Computed values

GeGa2Te4 (space group I-4m2) by PBE => formation energy per atom -0.06 eV/atom
tetragonal WAs2 (space group I4/mmm, no. 139) by PBE+D3(BJ) => formation energy per atom 0.19 eV/atom